We ran HSE on the (100) surface plane of Pd2Au8Al in C2/m, No. 12 (13.8 Å thin film) and found that its vacuum work function is 4.87 eV.

When the (010) surface plane of Hf2NbAl in Cmcm, No. 63 (14.8 Å thin film) is calculated with r²SCAN, the vacuum work function is 3.82 eV.

When a two-dimensional crystal of Ta2TiPt2Se10 in Cm, No. 8 (number of layers: 1) is calculated with r²SCAN+D3(BJ), the vacuum work function is 5.22 eV.

We ran r²SCAN on the (100) surface plane of Mg2Rh2Al in P4/mbm, No. 127 (12.6 Å thin film) and found that its vacuum work function is 3.62 eV.